r2SCAN+U predicts that nickel tantalate [Pbcn, #60] has an E$_f$ of -2.79 eV per atom.

r²SCAN predicts that Al$_2$Mo$_3$O$_8$ [P6$_3$mc, #186] has an E$_f$ of -2.43 eV per atom.

r²SCAN predicts that Li$_6$SnGeSb$_6$Te$_{14}$ [R3, #146] has an E$_f$ of -0.46 eV per atom.

r2SCAN+U predicts that Nb$_2$V$_4$O$_9$ [P$\bar{3}$c1, #165] has an E$_f$ of -2.58 eV per atom.

HSE06 gives Zn2BeSe2Br2 [P-421m] an E$_f$ of -0.96 eV per atom.

r2SCAN+rVV10 predicts that Sn$_3$GeO$_4$ [R3, #146] has an E$_f$ of -1.34 eV per atom.

vdW-DF-cx gives MgAs2Te2Se2 [Pnma] an E$_f$ of -0.32 eV per atom.

HSE06+D3 predicts that Li$_2$Ge$_2$Te$_3$ [R$\bar{3}$m, #166] has an E$_f$ of -0.49 eV per atom.